crystal, space group, theory, remark, ZnGaAsS–ZnGaSbS mixing energy (R3m endmembers as reference) [meV atom⁻¹]
monoclinic Zn₃Ga₃SbAs₂S₃, "Cm, No. 8", PBEsol+D3(BJ), doubtful: it includes the strain energy of another functional's geometry, 1.864
monoclinic Zn₃Ga₃Sb₂AsS₃, "Cm, No. 8", PBEsol+D3(BJ), doubtful: it includes the strain energy of another functional's geometry, 1.874